Simulation summary

When Br/InP(110) with 16.3 Br atoms nm⁻² adsorbed on the originally clean surface (A = 1.47 nm² per surface cell) is calculated with rev-vdW-DF2//r2SCAN+rVV10 (remark: a lower structure may exist; a rebuilt layer, which a real surface needn't reach; r2SCAN+rVV10 missed its lab check on level shifts), the shift of the vacuum level from the unmodified surface (against the potential deep in the slab) is 1.36 eV.
We ran HSE06//r2SCAN+rVV10 on GaN(101̄0) with 4.1 × 10¹⁴ HF cm⁻² adsorbed, terminated by one F on each top Ga and one H on each top N (A = 0.99 nm² per surface cell) (remark: a rebuilt layer, which a real surface needn't reach) and found that its shift of the vacuum level from the unmodified surface (against the potential deep in the slab) is 0.14 eV.
We ran rev-vdW-DF2//r2SCAN+rVV10 on Ge(111):H, one H on each top Ge atom, after substituting Br for 4.8 H per nm² (A = 1.25 nm² per surface cell) (remark: r2SCAN+rVV10 missed its lab check on level shifts) and found that its shift of the vacuum level from the unmodified surface (against the potential deep in the slab) is 1.03 eV.
We ran r2SCAN+rVV10 on the α-quartz SiO₂(0001) slab with 9.7 F per nm², in which 1.4 O per nm² had each been exchanged for 2 F (A = 1.44 nm² per surface cell) and found that its shift of the vacuum level from the unmodified surface (against the potential deep in the slab) is 0.01 eV.
We ran r2SCAN+rVV10 on AlN(101̄0) (one OH per top Al, one H per top N) after HCl adsorption of 6.5 nm⁻² (A = 0.93 nm² per surface cell) (remark: a rebuilt layer, which a real surface needn't reach; the starting surface has a lower form) and found that its shift of the vacuum level from the unmodified surface (against the potential deep in the slab) is -0.81 eV.
We ran RPBE//r2SCAN+rVV10 on OH-terminated Si(111) (one OH per top Si) with 7.8 OH per nm² replaced by Cl (A = 1.15 nm² per surface cell) (remark: r2SCAN+rVV10 missed its lab check on level shifts) and found that its shift of the vacuum level from the unmodified surface (against the potential deep in the slab) is 1.41 eV.
When diamond(111), with one H on each top C atom, after adsorbing 1.1 HF per nm² (A = 0.88 nm² per surface cell) is calculated with RPBE//r2SCAN+rVV10 (remark: a rebuilt layer, which a real surface needn't reach; r2SCAN+rVV10 missed its lab check on level shifts; this coverage is unstable against its neighbours, or a lower structure was missed), the shift of the vacuum level from the unmodified surface (against the potential deep in the slab) is 0.39 eV.
When Br-substituted rutile SnO₂(110) (initially bare, 4.7 O/nm² replaced, 2 Br per O) (A = 1.29 nm² per surface cell) is calculated with r2SCAN+rVV10 (remark: sensitive to the slab's thickness), the shift of the vacuum level from the unmodified surface (against the potential deep in the slab) is -0.69 eV.
We ran rev-vdW-DF2//r2SCAN+rVV10 on initially bare monoclinic WO3(001), after adsorbing 1.8 HCl per nm² (1.08 nm² cell) and found that its shift of the vacuum level from the unmodified surface (against the potential deep in the slab) is 0.01 eV.
When the (112̄0) face of 4H-SiC, initially bare, after adsorbing 3.7 HF per square nanometre (A = 1.07 nm² per surface cell) is calculated with r2SCAN+rVV10 (remark: this method missed its lab check on level shifts), the shift of the vacuum level from the unmodified surface (against the potential deep in the slab) is 0.12 eV.